First-principles data

Q: What does r2SCAN give for a self-supporting film (orientation (110), thickness 0.43 nm) of Al$_{3}$Sc (Pm$\bar{3}$m, #221) (3-atomic-layer slab with two Al-terminated surfaces) (remark: magnetic here, unlike the bulk, perhaps spuriously; functionals differ widely on its moments)?
A: The DOS at E$_{F}$ is 0.452 states/(eV atom).

Q: What does RPBE on rescaled r2SCAN geometries give for a free-standing 0.43 nm diameter [100] nanowire of CoSi (P213) (6 atoms per repeat, as Co3Si3) (remark: partly reconstructed from the ideal cut; functionals differ widely on its moments)?
A: The DOS at E$_{F}$ is 1.05 states/(eV atom).

Task: estimate the r2SCAN result for a self-supporting film (orientation (110), thickness 1.77 nm) of Ir (Fm$\bar{3}$m, #225) (13-layer slab).
Answer: DOS at E$_{F}$ 1.03 states/(eV atom)

Task: estimate the PBEsol + non-self-consistent spin-orbit coupling on rescaled r2SCAN geometries result for a self-supporting film (orientation (100), thickness 0.83 nm) of IrSi (Pnma, #62) (9-atomic-layer slab, Si-terminated on both sides, unrelaxed spacing of 1.00 Å to the subsurface Ir layer).
Answer: DOS at E$_{F}$ 0.578 states/(eV atom)